DFT results

When ReIr4Cu3 [P-6m2] is calculated with a learned potential, which relaxed it where DFT didn't, the volume, as a learned potential alone relaxes it is 13.41 Å³ per atom, the formation energy, as a learned potential alone relaxes it is -0.004 eV per atom and the energy above rivals, as a learned potential alone relaxes it is 87 meV per atom.
When B1 F6 Mn1 [P2₁] is calculated with a learned potential, which relaxed it where DFT didn't, the volume, as a learned potential alone relaxes it is 11.81 Å³ per atom, the formation energy, as a learned potential alone relaxes it is -2.822 eV per atom and the energy above rivals, as a learned potential alone relaxes it is 45 meV per atom.
We ran a learned potential, which relaxed it where DFT didn't on Be1 Mn1 Pt1 [P6̄2m] and found that its volume, as a learned potential alone relaxes it is 13.15 Å³ per atom, its formation energy, as a learned potential alone relaxes it is -0.432 eV per atom and its energy above rivals, as a learned potential alone relaxes it is 104 meV per atom.
We ran the learned potential PET-OMATPES, at its own relaxed structure and not DFT's on Ni1 S5 Zn4 [P3m1] and found that its volume, as a learned potential alone relaxes it is 18.65 Å³ per atom, its formation energy, as a learned potential alone relaxes it is -0.803 eV per atom and its energy above rivals, as a learned potential alone relaxes it is 69 meV per atom.
We ran a learned potential, which relaxed it where DFT didn't on BaCdAs [C2/m] and found that its volume, as a learned potential alone relaxes it is 27.85 Å³ per atom, its formation energy, as a learned potential alone relaxes it is -0.897 eV per atom and its energy above rivals, as a learned potential alone relaxes it is 39 meV per atom.
We ran the learned potential PET-OMATPES, at its own relaxed structure and not DFT's on K1 Mn1 Sb1 Te1 [P4/nmm] and found that its volume, as a learned potential alone relaxes it is 31.61 Å³ per atom, its formation energy, as a learned potential alone relaxes it is -0.607 eV per atom and its energy above rivals, as a learned potential alone relaxes it is 191 meV per atom.
When As1 K1 O2 [Cc] is calculated with the learned potential PET-MAD, at its own relaxed structure and not DFT's, the volume, as a learned potential alone relaxes it is 18.47 Å³ per atom, the formation energy, as a learned potential alone relaxes it is -1.598 eV per atom and the energy above rivals, as a learned potential alone relaxes it is 73 meV per atom.
When Ba2 La7 Sb7 Te4 [I4/mmm] is calculated with the learned potential PET-MAD, at its own relaxed structure and not DFT's, the volume, as a learned potential alone relaxes it is 36.33 Å³ per atom, the formation energy, as a learned potential alone relaxes it is -1.567 eV per atom and the energy above rivals, as a learned potential alone relaxes it is 71 meV per atom.
When W2OsAs2Te2 [R-3m] is calculated with a learned potential, which relaxed it where DFT didn't, the volume, as a learned potential alone relaxes it is 19.96 Å³ per atom, the formation energy, as a learned potential alone relaxes it is 0.087 eV per atom and the energy above rivals, as a learned potential alone relaxes it is 273 meV per atom.
We ran a learned potential, which relaxed it where DFT didn't on RbYV2O6 [P4/mmm] and found that its volume, as a learned potential alone relaxes it is 14.16 Å³ per atom, its formation energy, as a learned potential alone relaxes it is -2.914 eV per atom and its energy above rivals, as a learned potential alone relaxes it is -2 meV per atom.
We ran a learned potential, which relaxed it where DFT didn't on Na3Mn2O5 [P-1] and found that its volume, as a learned potential alone relaxes it is 10.34 Å³ per atom, its formation energy, as a learned potential alone relaxes it is -1.939 eV per atom and its energy above rivals, as a learned potential alone relaxes it is 47 meV per atom.
When H4 O3 Rb2 [Amm2] is calculated with a learned potential, which relaxed it where DFT didn't, the volume, as a learned potential alone relaxes it is 12.36 Å³ per atom, the formation energy, as a learned potential alone relaxes it is -1.360 eV per atom and the energy above rivals, as a learned potential alone relaxes it is 38 meV per atom.
When Cr1 I1 Se1 [P3m1] is calculated with a learned potential, which relaxed it where DFT didn't, the volume, as a learned potential alone relaxes it is 25.02 Å³ per atom, the formation energy, as a learned potential alone relaxes it is -0.598 eV per atom and the energy above rivals, as a learned potential alone relaxes it is 47 meV per atom.
When Be1 La2 Sb4 [P4̄m2] is calculated with the learned potential PET-MAD, at its own relaxed structure and not DFT's, the volume, as a learned potential alone relaxes it is 27.40 Å³ per atom, the formation energy, as a learned potential alone relaxes it is -0.900 eV per atom and the energy above rivals, as a learned potential alone relaxes it is -18 meV per atom.
When CsRbNaSb [F-43m] is calculated with a learned potential, which relaxed it where DFT didn't, the volume, as a learned potential alone relaxes it is 37.05 Å³ per atom, the formation energy, as a learned potential alone relaxes it is -0.465 eV per atom and the energy above rivals, as a learned potential alone relaxes it is 39 meV per atom.
We ran the learned potential PET-MAD, at its own relaxed structure and not DFT's on ordered Hf₀.₅Zr₀.₅BBi [P3̄m1] and found that its volume, as a learned potential alone relaxes it is 19.55 Å³ per atom, its formation energy, as a learned potential alone relaxes it is -0.641 eV per atom and its energy above rivals, as a learned potential alone relaxes it is 78 meV per atom.